DFT results

perovskite-type CaTiO3 co-doped on the Ca sublattice with 1 La and 1 Li per 8 formula units, lowest arrangement found, stress-free, space group Pm, pseudocubic axes a ≤ b ≤ c / PBEsol (remark: not checked against measurements; the perovskite cell's tilts and polarity may come from its cation order) / mean bond angle at the anions that join octahedra 153.4 degrees / largest deviation of a cell angle from 90° 1.2 degrees